compound, space group, theory, frequency of the strongest IR mode [1/cm], IIR of the strongest band [km/mol], summed IR intensity ΣI_IR [km/mol], highest polar LO phonon frequency [1/cm]
PdHo2BaO5, P4/mbm, r2SCAN meta-GGA, 608, 1377, 6809, 713